Computed values

| Formula | System | Method | Remark | Result |
|---|---|---|---|---|
| a-Si3N4 surface bearing 4.3 NH2 groups and 4.3 NH groups per nm² | HfCl4 adsorbed on a full inhibitor layer of CF3COOH (bound by CF3COOH + NH2* → C2O2F3* + NH3; 3.4 per nm²), supercell area of 1.16 nm² | r²SCAN+rVV10 | one patch of a glass that a learned potential made; the slab has a lower form | shortest distance from the molecule's Cl to the surface's H 2.16 Å; shortest distance from the molecule's Hf to the surface's N 2.39 Å; shortest distance from the molecule's Hf to an inhibitor's O 2.22 Å; height of the precursor's Hf above the undisturbed layer's top heavy atom -1.8 Å; net Bader charge of the adsorbed molecule -0.03 e |
| methylated amorphous SiO2 (a model of SiOCH), with 2.8 Si-CH3 and 1.4 OH per nm² | trichloro(propyl)silane adsorbed, 1.45 nm² cell | r²SCAN+rVV10 | one patch of a glass that a learned potential made; the slab may have a lower form | shortest distance from the molecule's Cl to the surface's H 2.34 Å; net Bader charge of the adsorbed molecule 0.02 e |